Computed values

formula  space group  case  functional  remark  classical (Franck-Condon) emission energy for radiative hole capture at charge -1 [eV]  E_opt (vertical), hole photoionization to the valence band from charge 0 [eV]
monoclinic HfO2  P21/c  Ca on Hf's site next to a vacancy of O, on the O site with 3 Hf neighbours at a mean 2.08 Å, net spin 0 μB at charge 0 and 1 μB at charge -1, in a metastable form at charge -1  HSE06  the host also self-traps holes; such energies were too low in their lab check  3.03  5.71